Simulation summary

Task: estimate the PBE result for monoclinic ZnCdMg₂Te₄ (#6).
Answer: ρ 4.546 g/cm³, avg. NN distance rNN 2.756 angstrom, unit-cell edge length a 7.476 angstrom, unit cell dimension b 4.552 angstrom, c lattice constant 7.908 angstrom and lattice parameter β (conventional cell) 90.06 °

Task: estimate the mBJ result for trigonal GaCu₂InO₄ (#164).
Answer: theoretical lowest direct bandgap 1.912 eV

Q: What does PBE give for a two-dimensional (2D) nanosheet of GeS?
A: The unit-cell edge length a is 3.636 angstrom, the avg. NN distance rNN is 2.424 angstrom, the geometric thickness (center to center of the outermost atoms) is 2.568 angstrom, the smallest first-neighbour distance of sulfur is 2.424 angstrom and the maximum first-shell S–neighbour separation r_max is 2.461 angstrom.

Q: What does r²SCAN give for NbZr3O8 (I4/mmm) (at 3 GPa)?
A: The theoretical Eg is 0.00 eV.

Q: What does HSE06 give for a two-dimensional (2D) nanosheet of In₂SnTe₄ (constrained to the SnSc₂Te₄ lattice) (remark: doubtful: this k-mesh is coarse for a metal)?
A: The electron work function is 5.24 eV.

Task: estimate the PBEsol+D3(BJ) result for trigonal CdHgSe₂ (#156) (under an applied pressure of 1 GPa).
Answer: theoretical Eg 0.00 eV

Task: estimate the PET-OMat-S (machine-learned potential) result for hexagonal Au₂La (#191) (remark: without LO-TO splitting).
Answer: highest-frequency Γ mode without LO–TO splitting 125 cm-1

Task: estimate the r²SCAN result for orthorhombic MoNb (#65) (+1.5% biaxial strain parallel to (100)) (remark: without LO-TO splitting).
Answer: highest-frequency Γ mode without LO–TO splitting 233 cm-1

Q: What does PBE give for trigonal Al₂InN₃ (#156) (remark: doubtful)?
A: The mean clamped-ion dielectric constant is 5.676.

Task: estimate the HSE06@PBE result for wurtzite AlSb (+2.25% equibiaxial strain in (0001), other strain components zero).
Answer: theoretical lowest direct bandgap 1.341 eV
Experimentally, unstrained AlSb (F-43m) has a smallest direct gap of 2.22 eV (300 K).

Q: What does B3LYP give for SnSi2Ge3 (Cc) (remark: doubtful: it includes the strain energy of another functional's geometry)?
A: The E − E(Imm2 ordering) is -2.752 meV atom⁻¹.

Q: What does PBEsol give for orthorhombic Mo₂Nb (#69)?
A: The volume per atom is 16.0 Å^3/atom.